compound; space group; case; experiment; theory; remark; result
InP; -; (110) film, about 8 Å thick; -; PBE+D3; -; ionization energy 5.22 eV
galena (lead sulfide); -; (001)-oriented surface, 14.8 Å film; -; PBE; doubtful: it includes the strain energy of another functional's geometry; specific surface energy 0.21 J m⁻²
AuNa₂KO₂; #58; -; -; PW91; -; "theoretical largest Eg near the Fermi energy 2.010 eV; theoretical energy of the lowest unoccupied state relative to the highest occupied state 2.010 eV"
TaSiAs; #129; neutral Si on the Ta site, 24-atom cell; -; r2SCAN; -; electronic DOS in a window of about ±0.4 eV centered on the Fermi energy 0.289 states/eV per atom
(110)-oriented ordered Mg₀.₅Cd₀.₅Se surface; #122; 12.7 Å film; -; PBEsol; -; EA 4.17 eV
LiHg₃; #194; -; -; PBEsol; -; electronic DOS in a window of about ±0.2 eV centered on the Fermi energy 0.289 states/eV per atom
ordered InSe₀.₅S₀.₅; #160; sheet, 1 layer; -; HSE06; doubtful; ionization energy 6.75 eV
GaN (gallium nitride); #119; under -2.4% of biaxial strain in the (001) plane; -; PBEsol; -; "cell parameter a 3.103 angstrom; lattice parameter c 4.613 angstrom"
(100)-oriented NiTh surface; #62; 6.9 Å film; -; r2SCAN; -; specific surface energy 1.50 J m⁻²
(100)-oriented ordered Ta₀.₅Nb₀.₅N surface; #44; 4.4 Å film; -; PBE; doubtful: it includes the strain energy of another functional's geometry; specific surface energy 3.00 J m⁻²
WNbS₃Se; #156; neutral S on the W site, 24-atom cell; -; PBE+D3(BJ); -; "mean outward displacement of first-shell atoms from the defect site 0.070 angstrom; maximum displacement of a host atom from its unrelaxed position 0.140 angstrom"
SrRuO3; Pnma; (001) surface, 5.5 Å film; -; PBEsol; -; specific surface energy 1.14 J m⁻²
NiPd; P-3m1; (10-10) surface, 4.7 Å film; -; PBE; -; workfunction 5.09 eV
Ni₃Pd₂PtSi₃; #38; -; -; MACE-MPA-0 (machine-learned potential); -; heat of formation -0.63 eV atom⁻¹
AlCo₂O₄ spinel; -; -; -; PBE; -; magnetization M 1.00 μB/atom
NaCl-type tin antimonide; -; -; a = 6.13 Å (NaCl type), density 6.94 g/cm³ (B1); PBE; -; "cell parameter a 6.190 angstrom; theoretical density 6.736 g/cc; average nearest-neighbour interatomic distance 3.095 angstrom; shortest interatomic distance 3.095 angstrom"